First-principles data

Crystal, Symmetry, Case, Method, Remark, Result
MgIn2Te4, I-4, holes, HSE06 + SOC, -, "S (600 K, doping 1e+18 cm⁻³) 590 μV K⁻¹; S (600 K, doping 1e+19 cm⁻³) 393 μV K⁻¹; S (600 K, doping 1e+20 cm⁻³) 207 μV K⁻¹; S (600 K, doping 1e+21 cm⁻³) 72 μV K⁻¹"
Rb6AlSb3, P21/m, electrons, HSE06 + SOC, -, "S (600 K, doping 1e+18 cm⁻³) -402 μV K⁻¹; S (600 K, doping 1e+19 cm⁻³) -214 μV K⁻¹; S (600 K, doping 1e+20 cm⁻³) -91 μV K⁻¹"
MgS, "R3m, no. 160", electron transport, HSE06 + SOC, -, "S (600 K, doping 1e+18 cm⁻³) -415 μV K⁻¹; S (600 K, doping 1e+19 cm⁻³) -223 μV K⁻¹; S (600 K, doping 1e+20 cm⁻³) -75 μV K⁻¹"
Ag2SiSe3, "P2_1/c, no. 14", free holes, HSE06 + SOC, -, "S (600 K, doping 1e+18 cm⁻³) 690 μV K⁻¹; S (600 K, doping 1e+19 cm⁻³) 492 μV K⁻¹; S (600 K, doping 1e+20 cm⁻³) 296 μV K⁻¹; S (600 K, doping 1e+21 cm⁻³) 115 μV K⁻¹"
SnSrSiO5, "C2/c, no. 15", free holes, r²SCAN + SOC, -, "S (600 K, doping 1e+18 cm⁻³) 750 μV K⁻¹; S (600 K, doping 1e+19 cm⁻³) 552 μV K⁻¹; S (600 K, doping 1e+20 cm⁻³) 353 μV K⁻¹; S (600 K, doping 1e+21 cm⁻³) 154 μV K⁻¹"
Zn4P6N12S, "I-43m, no. 217", free holes, HSE06 + SOC, -, "S (600 K, doping 1e+18 cm⁻³) 807 μV K⁻¹; S (600 K, doping 1e+19 cm⁻³) 609 μV K⁻¹; S (600 K, doping 1e+20 cm⁻³) 410 μV K⁻¹; S (600 K, doping 1e+21 cm⁻³) 214 μV K⁻¹"
La3BO3S3, "P-1, no. 2", electron transport, HSE06 + SOC, -, "S (600 K, doping 1e+18 cm⁻³) -550 μV K⁻¹; S (600 K, doping 1e+19 cm⁻³) -351 μV K⁻¹; S (600 K, doping 1e+20 cm⁻³) -155 μV K⁻¹"
VLiCs2S4, "Fddd, no. 70", free holes, HSE06 + SOC, -, "S (600 K, doping 1e+18 cm⁻³) 718 μV K⁻¹; S (600 K, doping 1e+19 cm⁻³) 520 μV K⁻¹; S (600 K, doping 1e+20 cm⁻³) 322 μV K⁻¹; S (600 K, doping 1e+21 cm⁻³) 136 μV K⁻¹"
pyrochlore Ti2La2O7, "Fd-3m, no. 227", electron transport, HSE06 + SOC, -, "S (600 K, doping 1e+18 cm⁻³) -697 μV K⁻¹; S (600 K, doping 1e+19 cm⁻³) -499 μV K⁻¹; S (600 K, doping 1e+20 cm⁻³) -309 μV K⁻¹; S (600 K, doping 1e+21 cm⁻³) -162 μV K⁻¹"
AuBaSeF, "Cmme, no. 67", free holes, r²SCAN + SOC, -, "S (600 K, doping 1e+18 cm⁻³) 533 μV K⁻¹; S (600 K, doping 1e+19 cm⁻³) 335 μV K⁻¹; S (600 K, doping 1e+20 cm⁻³) 144 μV K⁻¹; S (600 K, doping 1e+21 cm⁻³) 71 μV K⁻¹"
BaMg3TiN4, Cm, electrons, r²SCAN + SOC, -, "S (600 K, doping 1e+18 cm⁻³) -746 μV K⁻¹; S (600 K, doping 1e+19 cm⁻³) -548 μV K⁻¹; S (600 K, doping 1e+20 cm⁻³) -350 μV K⁻¹; S (600 K, doping 1e+21 cm⁻³) -160 μV K⁻¹"
Ba5Sb3F, "I4/mcm, no. 140", electron transport, HSE06 + SOC, -, "S (600 K, doping 1e+18 cm⁻³) -574 μV K⁻¹; S (600 K, doping 1e+19 cm⁻³) -380 μV K⁻¹; S (600 K, doping 1e+20 cm⁻³) -208 μV K⁻¹; S (600 K, doping 1e+21 cm⁻³) -63 μV K⁻¹"
MgCaGe, "P-62m, no. 189", electron transport, r²SCAN + SOC, "The undoped crystal's own electrons and holes change the coefficient by 10 μV/K or more up to 10¹⁸ per cm³ at 300 K, up to 10¹⁹ at 600 K and up to 10¹⁹ at 900 K, and the second set's often at heavier doping and lower temperature too. Those values hang on the gap, and on giving electrons and holes the same relaxation time. r2SCAN usually makes a gap too narrow. HSE06 gives these bands a gap of 0.24 eV", "S (600 K, doping 1e+18 cm⁻³) -81 μV K⁻¹; S (600 K, doping 1e+19 cm⁻³) -175 μV K⁻¹; S (600 K, doping 1e+20 cm⁻³) -143 μV K⁻¹; S (600 K, doping 1e+21 cm⁻³) -93 μV K⁻¹"
PtNa2O3, "Fddd, no. 70", free holes, r²SCAN + SOC, -, "S (600 K, doping 1e+18 cm⁻³) 788 μV K⁻¹; S (600 K, doping 1e+19 cm⁻³) 590 μV K⁻¹; S (600 K, doping 1e+20 cm⁻³) 392 μV K⁻¹; S (600 K, doping 1e+21 cm⁻³) 197 μV K⁻¹"
AgGaTeSe, Cc, holes, r²SCAN + SOC, "The undoped crystal's own electrons and holes change the coefficient by 10 μV/K or more up to 10¹⁸ per cm³ at 900 K, and the second set's often at heavier doping and lower temperature too. Those values hang on the gap, and on giving electrons and holes the same relaxation time. r2SCAN usually makes a gap too narrow. HSE06 gives these bands a gap of 1.20 eV", "S (600 K, doping 1e+18 cm⁻³) 534 μV K⁻¹; S (600 K, doping 1e+19 cm⁻³) 343 μV K⁻¹; S (600 K, doping 1e+20 cm⁻³) 188 μV K⁻¹; S (600 K, doping 1e+21 cm⁻³) 87 μV K⁻¹"
GaCo2Nb2Sb, "I-42d, no. 122", electron transport, r²SCAN + SOC, "The undoped crystal's own electrons and holes change the coefficient by 10 μV/K or more up to 10¹⁹ per cm³ at 900 K, and the second set's often at heavier doping and lower temperature too. Those values hang on the gap, and on giving electrons and holes the same relaxation time. HSE06 gives these bands a gap of 1.22 eV", "S (600 K, doping 1e+18 cm⁻³) -704 μV K⁻¹; S (600 K, doping 1e+19 cm⁻³) -507 μV K⁻¹; S (600 K, doping 1e+20 cm⁻³) -318 μV K⁻¹; S (600 K, doping 1e+21 cm⁻³) -157 μV K⁻¹"
TlPd3H, "Pm-3m, no. 221", free holes, r²SCAN + SOC, "The undoped crystal's own electrons and holes change the coefficient by 10 μV/K or more up to 10²¹ per cm³ at 300 K, up to 10²¹ at 600 K and up to 10²¹ at 900 K, and the second set's often at heavier doping and lower temperature too. Those values hang on the overlap, and on giving electrons and holes the same relaxation time. r2SCAN can close a real gap. HSE06 gives these bands no gap", "S (600 K, doping 1e+18 cm⁻³) 17 μV K⁻¹; S (600 K, doping 1e+19 cm⁻³) 17 μV K⁻¹; S (600 K, doping 1e+20 cm⁻³) 17 μV K⁻¹; S (600 K, doping 1e+21 cm⁻³) 17 μV K⁻¹"
Ba2SrCaTe4, P2/m, holes, r²SCAN + SOC, -, "S (600 K, doping 1e+18 cm⁻³) 562 μV K⁻¹; S (600 K, doping 1e+19 cm⁻³) 366 μV K⁻¹; S (600 K, doping 1e+20 cm⁻³) 183 μV K⁻¹; S (600 K, doping 1e+21 cm⁻³) 60 μV K⁻¹"
ZrMo2O8, P-3m1, electrons, r²SCAN + SOC, -, "S (600 K, doping 1e+18 cm⁻³) -684 μV K⁻¹; S (600 K, doping 1e+19 cm⁻³) -486 μV K⁻¹; S (600 K, doping 1e+20 cm⁻³) -293 μV K⁻¹; S (600 K, doping 1e+21 cm⁻³) -121 μV K⁻¹"
CrCaO4, "Cmcm, no. 63", free holes, HSE06 + SOC, -, "S (600 K, doping 1e+18 cm⁻³) 764 μV K⁻¹; S (600 K, doping 1e+19 cm⁻³) 566 μV K⁻¹; S (600 K, doping 1e+20 cm⁻³) 368 μV K⁻¹; S (600 K, doping 1e+21 cm⁻³) 174 μV K⁻¹"
SnGa2O4, "Ama2, no. 40", electron transport, r²SCAN + SOC, -, "S (600 K, doping 1e+18 cm⁻³) -697 μV K⁻¹; S (600 K, doping 1e+19 cm⁻³) -499 μV K⁻¹; S (600 K, doping 1e+20 cm⁻³) -305 μV K⁻¹; S (600 K, doping 1e+21 cm⁻³) -129 μV K⁻¹"
TaBiO4, "I4_1/a, no. 88", electron transport, r²SCAN + SOC, -, "S (600 K, doping 1e+18 cm⁻³) -821 μV K⁻¹; S (600 K, doping 1e+19 cm⁻³) -622 μV K⁻¹; S (600 K, doping 1e+20 cm⁻³) -424 μV K⁻¹; S (600 K, doping 1e+21 cm⁻³) -228 μV K⁻¹"
AgPtAsS2, Cmc21, holes, HSE06 + SOC, -, "S (600 K, doping 1e+18 cm⁻³) 515 μV K⁻¹; S (600 K, doping 1e+19 cm⁻³) 326 μV K⁻¹; S (600 K, doping 1e+20 cm⁻³) 148 μV K⁻¹; S (600 K, doping 1e+21 cm⁻³) 70 μV K⁻¹"
LaTe2, "P4/nmm, no. 129", electron transport, r²SCAN + SOC, "The undoped crystal's own electrons and holes change the coefficient by 10 μV/K or more up to 10²¹ per cm³ at 300 K, up to 10²¹ at 600 K and up to 10²¹ at 900 K, and the second set's often at heavier doping and lower temperature too. Those values, of which some even have their sign reversed, hang on the overlap, and on giving electrons and holes the same relaxation time. r2SCAN can close a real gap", "S (600 K, doping 1e+18 cm⁻³) 2 μV K⁻¹; S (600 K, doping 1e+19 cm⁻³) 2 μV K⁻¹; S (600 K, doping 1e+20 cm⁻³) 2 μV K⁻¹; S (600 K, doping 1e+21 cm⁻³) 4 μV K⁻¹"